Mg7Si4O16H2 (C2, No. 5) was studied in r2SCANh (remark: in the model cell's axes, which needn't be the real crystal's), where its elastic constant C11 equals 273 GPa, its elastic constant C12 equals 68.9 GPa, its elastic constant C13 equals 91.3 GPa, its elastic constant C33 equals 298 GPa, its elastic constant C44 equals 95.2 GPa and its elastic constant C66 equals 90.1 GPa.